DFT results

compound & space group & theory & result & observed \\
\hline
HfSn3S6Se2 & R-3m & GGA-PBEsol & computed minimum vertical band gap 0.464 eV & - \\
lead telluride (PbTe) & No. 194 & r²SCAN & computed minimum vertical band gap 1.385 eV & PbTe (rocksalt, Fm-3m): smallest direct gap 0.32 eV (300 K, direct) \\
Cd$_2$Hg$_2$ZnSe$_5$ & No. 8 & HSE & computed minimum vertical band gap 0.835 eV & - \\
Pb3CdSe2Te2 & R-3m & HSE03 & computed minimum vertical band gap 1.074 eV; hole effective mass (harmonic mean over directions) 0.330 m₀ & - \\